Calculated properties

BEEF-vdW on rev-vdW-DF2 geometries run on clean rutile TiO₂(110) slab, ordered monolayer of the carboxylic acid C3H6O2 (R-COOH → RCOO* + H*, R = ethyl, H* on a surface anion) (remark: this kind of calculation missed its lab check; sensitive to the slab's thickness; at one density or more, not every molecule is bonded to the surface; at one density or more, protons moved, so the layer isn't quite the equation's product) finished: optimal packing density among 2.61, 3.49 and 5.23 (lowest energy per molecule) = 2.61 molecules/nm²
r2SCAN+rVV10 on rev-vdW-DF2 geometries run on clean RuAl(110) surface, ordered monolayer of the alkyne C8H6 (R-C≡CH → RCC* + ½ H2, R = phenyl) (remark: this kind of calculation missed its lab check; r2SCAN+rVV10's magnetism here may be an artefact) finished: preferred areal density based on per-molecule energy (3.19 versus 3.99) = 3.99 molecules/nm²
BEEF-vdW on rev-vdW-DF2 geometries run on bare Cu(100), ordered monolayer of the sulfonic acid C6H6O3S (R-SO3H → RSO3* + ½ H2, R = phenyl) (remark: this kind of calculation missed its lab check) finished: optimal packing density among 3.94, 4.51 and 5.26 (lowest energy per molecule) = 3.94 molecules/nm²